Simulation summary

When a surface Si atom (bonded to H and Si, and to 2 F of the adsorbate; 0.8 Å above the adsorbate-free surface's top heavy atom) beside reacted ClF3 (split into Cl (on Si) and 3 × F (on Si)) on Si(100)-(2×1) with two H atoms per dimer, one at each end (coverage 0.85 per nm²) is calculated with r2SCAN ΔSCF on r2SCAN+rVV10 geometries (remark: other products may be lower), the Si 2p3/2 core-level binding energy (CLBE, from the surface's pre-adsorption vacuum level, aligned to one measured peak) is 106.40 eV, the Si 2p3/2 binding energy shift relative to the substrate peak is 2.55 eV, the initial-state term of ΔE$_{B}$(Si 2p3/2) relative to the substrate line is 1.25 eV and the final-state (screening) contribution to the Si 2p3/2 binding energy shift from the substrate line is 1.30 eV.
When a surface Si atom (bonded to 3 O, and to O of the adsorbate; 1.0 Å below the adsorbate-free surface's top heavy atom) beside reacted acetic acid (split into C2H3O2 (on Si) and H (on O)) on dehydrated a-SiO$_{2}$ (strained, exposed Si sites, 1.4 free OH nm⁻²) (coverage 0.69 per nm²) is calculated with PBEsol ΔSCF on r2SCAN+rVV10 geometries (remark: its lab check passed, but had no case like this; one small patch, and a learned potential made the glass; the surface is metastable, as it has a lower form; other products may be lower), the Si 2p3/2 core-level binding energy (CLBE, from the surface's pre-adsorption vacuum level, aligned to one measured peak) is 109.32 eV and the Si 2p3/2 binding energy shift relative to the substrate peak is 0.75 eV.